Calculated properties

Crystal	Case	Theory	Remark	Result
gaseous bis(acetylacetonato)palladium (Pd(acac)2)	C atom (bonded to 3 H and C; one of 4 alike), isolated molecule	HSE06 ΔSCF on r2SCAN+rVV10 geometries	its lab check passed, but lacked some of these elements	core-level C 1s binding energy (from the vacuum level, calibrated to one measured line) 290.61 eV; core-level C 1s binding-energy shift (relative to C bonded to 4 H in gaseous CH4) -0.23 eV
pristine TiN (100) facet	C atom (in CO; bonded to O, and to Ti of the surface) of the adsorbed product of the step Ru(dmbd)(CO)3 → Ru(dmbd)(CO)2* + CO* (dmbd = 2,3-dimethylbutadiene), coverage = 0.86/nm2	RPBE ΔSCF on r2SCAN+rVV10 geometries	its lab check passed, but had no case like this; the product may have lower forms	core-level C 1s binding energy (from the Fermi level, calibrated to one measured line) 285.65 eV
CoSi2(111) without adsorbates, its outer trilayer consisting of one Co plane between two Si planes	C atom (bonded to O and Co, and to Co of the surface) of intact adsorbed CoCp(CO)2, coverage = 0.91/nm2	r2SCAN ΔSCF on r2SCAN+rVV10 geometries	its lab check passed, but had no case like this; partly dissociated, with a bond stretched by over 18%	core-level C 1s binding energy (from the Fermi level, calibrated to one measured line) 285.75 eV
pristine copper (111) substrate	C atom (bonded to H, N and C; one of 2 alike) of intact adsorbed pyridine, coverage = 1.14/nm2	RPBE ΔSCF on r2SCAN+rVV10 geometries	its lab check passed, but had no case like this	core-level C 1s binding energy (from the Fermi level, calibrated to one measured line) 285.21 eV
gaseous (3-dimethylaminopropyl)dimethylindium (InMe2(dmp))	C atom (bonded to 3 H and N; one of 2 alike), molecule in isolation	PBEsol ΔSCF on r2SCAN+rVV10 geometries	its lab check passed, but lacked some of these elements	core-level C 1s binding energy (from the vacuum level, calibrated to one measured line) 291.62 eV; core-level C 1s binding-energy shift (relative to C bonded to 4 H in gaseous CH4) 0.78 eV
amorphous SiO2 with 4.1 OH groups/nm²	C atom (in C6H20AlN3; bonded to 3 H and N; C-N 1.45 Å; one of 2 alike) of reacted Al(NMe2)3 (turned into C6H20AlN3 (with H2 from the slab, on O)), coverage = 0.69/nm2	PBEsol ΔSCF on r2SCAN+rVV10 geometries	its lab check passed, but had no case like this; one small patch, and a learned potential made the glass; the surface is metastable, as it has a lower form; other products may be lower	core-level C 1s binding energy (from the vacuum level of the adsorbate-free surface, calibrated to one measured line) 291.04 eV
pristine ruthenium (0001) substrate	C atom (in C8H10O2Ru; bonded to 3 H and C; one of 2 alike) of the adsorbed product of the step Ru(dmbd)(CO)3 → Ru(dmbd)(CO)2* + CO* (dmbd = 2,3-dimethylbutadiene), coverage = 0.99/nm2	r2SCAN ΔSCF on r2SCAN+rVV10 geometries	its lab check passed, but had no case like this; the product may have lower forms; a charge-transfer final state, so the main line may lie higher	core-level C 1s binding energy (from the Fermi level, calibrated to one measured line) 284.53 eV
bare Ir(111)	C atom (in CH3; bonded to 3 H, and to 2 Ir of the surface) of reacted BMe3 (split into C2H6B (on Ir) and CH3 (on Ir)), coverage 0.98 per nm²	RPBE ΔSCF on r2SCAN+rVV10 geometries	its lab check passed, but had no case like this; other products may be lower	core-level C 1s binding energy (from the Fermi level, calibrated to one measured line) 284.05 eV
pristine tungsten (110) substrate	C atom (in C6H13S; bonded to 2 H and 2 C; C-C 1.52 to 1.53 Å) of reacted HexSH (split into C6H13S (on W) and H (on W)), coverage = 0.88/nm2	PBEsol ΔSCF on r2SCAN+rVV10 geometries	its lab check passed, but had no case like this; other products may be lower	core-level C 1s binding energy (from the Fermi level, calibrated to one measured line) 285.18 eV
bare NiSi (010) substrate (Pnma axes, b < a, c)	C atom (bonded to H and 2 C, and to Si of the surface) of intact adsorbed pyridine, coverage = 0.89/nm2	r2SCAN ΔSCF on r2SCAN+rVV10 geometries	its lab check passed, but had no case like this; the thin slab distorts; the surface is metastable, as it has a lower form	core-level C 1s binding energy (from the Fermi level, calibrated to one measured line) 284.80 eV
gaseous neopentane	C atom (bonded to 3 H and C; one of 4 alike), isolated molecule	HSE06 ΔSCF on r2SCAN+rVV10 geometries	-	core-level C 1s binding energy (from the vacuum level, calibrated to one measured line) 290.29 eV; core-level C 1s binding-energy shift (relative to C bonded to 4 H in gaseous CH4) -0.55 eV
HfO2(-111) (monoclinic, hydroxylated, 2.3 terminal OH nm⁻² + 2.3 bridging OH nm⁻²)	C atom (bonded to O and 2 C) of intact adsorbed acetylacetone (enol), coverage = 0.76/nm2	r2SCAN ΔSCF on r2SCAN+rVV10 geometries	its lab check passed, but had no case like this; at best metastable, as a reacted form is lower; a bond of the surface opens	core-level C 1s binding energy (from the vacuum level of the adsorbate-free surface, calibrated to one measured line) 291.17 eV
gaseous tris(trimethylsilyl)antimony (Sb(SiMe3)3)	C atom (bonded to 3 H and Si; one of 9 alike), molecule in isolation	HSE06 ΔSCF on r2SCAN+rVV10 geometries	its lab check passed, but lacked some of these elements	core-level C 1s binding energy (from the vacuum level, calibrated to one measured line) 289.56 eV; core-level C 1s binding-energy shift (relative to C bonded to 4 H in gaseous CH4) -1.28 eV
pristine NiAl (110) facet	C atom (in CO; bonded to O, and to Ni of the surface) of reacted W(CO)6 (split into C5O5W (on Al and Ni) and CO (on Ni)), coverage = 1.08/nm2	PBEsol ΔSCF on r2SCAN+rVV10 geometries	its lab check passed, but had no case like this; other products may be lower	core-level C 1s binding energy (from the Fermi level, calibrated to one measured line) 286.17 eV
pristine rhodium (111) substrate	C atom (bonded to H, 2 C and Mg, and to Rh of the surface) of intact adsorbed MgCp2, coverage = 1.01/nm2	PBEsol ΔSCF on r2SCAN+rVV10 geometries	its lab check passed, but had no case like this; partly dissociated, with a bond stretched by over 18%; at best metastable, as a reacted form is lower	core-level C 1s binding energy (from the Fermi level, calibrated to one measured line) 284.10 eV
pristine molybdenum (110) substrate	C atom (bonded to 2 H and 2 C; one of 2 alike) of intact adsorbed 3-hexyne, coverage = 0.89/nm2	PBEsol ΔSCF on r2SCAN+rVV10 geometries	its lab check passed, but had no case like this	core-level C 1s binding energy (from the Fermi level, calibrated to one measured line) 284.88 eV